DFT-PBEsol gives a sheet of PtPdSe2S2 (space group Pc) (1 layer) a CBM depth below vacuum of 4.44 eV.
DFT-PBEsol gives Mo substituting for Nb in Li2TaNbO6 (space group R3) (1 in 4) a total magnetic moment per cell of 0.998 μB.